We ran DFT-r2SCAN on Mo_Ru substitution at the Σ3 (112)[1-10] STGB in CsCl-type RuAl (solute coverage 1.15 atoms/nm²) and found that its minimum Mo–Ru separation is 2.36 Å, its minimum Mo–Al separation is 2.62 Å, its Bader-analysis charge state of the molybdenum solute (negative = electrons gained) is -0.03 e and its change in grain boundary normal expansion with respect to the clean boundary is 0.02 Å.